First-principles data

Yb₃Ge₅ (space group P-62m) by r²SCAN => compression modulus 59 GPa
LaGaSe₂ (space group Cmcm) by r²SCAN => compression modulus 59 GPa
Fe₁₁Co₅ (space group P4/mmm) by r²SCAN => compression modulus 197 GPa
ScRh₄In₃ (space group I4/mmm) by r²SCAN => compression modulus 168 GPa
LaZn₁₁ (space group I4₁/amd) by r²SCAN => compression modulus 92 GPa
La₂Rh₃Ga (space group R-3m) by r²SCAN => compression modulus 121 GPa
InGaN₂ (space group I-42d) by r²SCAN => compression modulus 166 GPa
RhHf₇O₁₆ (space group P1) by r²SCAN => compression modulus 136 GPa
Pb₂AuI₇ (space group P-1) by r2SCAN+rVV10 => compression modulus 18 GPa
ErTa₃C₄ (space group Cmmm) by r²SCAN => compression modulus 284 GPa
Gd₂SnI₂ (space group P-3m1) by r2SCAN+rVV10 => compression modulus 24 GPa
CoPt₅ (space group P4/mmm) by r²SCAN => compression modulus 253 GPa
Tb3Ni6Al2 (space group Im-3m) by r²SCAN => compression modulus 108 GPa
Hf5CuPb3 (space group P63/mcm) by r²SCAN => compression modulus 117 GPa
Tl₂Hg₃Te₄ (space group C2/c) by r2SCAN+rVV10 => compression modulus 25 GPa
Lu₃Y (space group P6₃/mmc) by r²SCAN => compression modulus 46 GPa
Co23Rh24PtAs24 (space group Pm) by r²SCAN => compression modulus 197 GPa
Fe₂Co₁₃ (space group C2/m) by r²SCAN => compression modulus 203 GPa
PdAs₂ (space group Pnnm) by r²SCAN => compression modulus 118 GPa
MnTa₄C₂S₄ (space group R-3m) by r2SCAN+rVV10 => compression modulus 96 GPa
WNiP (space group P-62m) by r²SCAN => compression modulus 272 GPa
Ca₄TiSn₃Si₄O₂₀ (space group P-1) by r2SCAN+rVV10 => compression modulus 129 GPa
MgSi₂₃ (space group Pm-3n) by r²SCAN => compression modulus 81 GPa
Tb₆FeBi₂ (space group P-62m) by r²SCAN => compression modulus 57 GPa
Na₂BSO₄F₃ (space group P-1) by r2SCAN+rVV10 => compression modulus 35 GPa
Sc₇As₃ (space group I4/mcm) by r²SCAN => compression modulus 83 GPa
Cs₂BiSb₂ (space group Fmmm) by r2SCAN+rVV10 => compression modulus 10 GPa
BaAg₂CuV₂O₈ (space group P-1) by r²SCAN => compression modulus 76 GPa
Zr₂Ru (space group P4/mmm) by r²SCAN => compression modulus 141 GPa
LiZrGa₂ (space group P4/mmm) by r²SCAN => compression modulus 88 GPa
LiCu₆Au₁₂ (space group R-3) by r²SCAN => compression modulus 145 GPa
Fe₃Co₂ (space group R-3m) by r²SCAN => compression modulus 194 GPa